LiAlGeSe4 (I-4) was studied in DFT-r2SCAN, where its E_form equals -0.84 eV/atom.